Computed values

compound, case, functional, remark, "theoretical host band gap change from the same number of free electrons alone (jellium countercharge, no dopant atoms) [eV]"
Si3Ge in the P-4m2 structure with 0.521% substitution of Si by P (dopant density 1.9×10²⁰ cm⁻³), "ordered alloy, periodic array of neutral dopants, site beside 4 Si, at the undoped r2SCAN lattice, site symmetry -42m, no spin-orbit coupling", LAK on r²SCAN geometries, "the same calculation in HSE06 missed its lab check; another form is close in energy, and other methods may prefer it", 0.002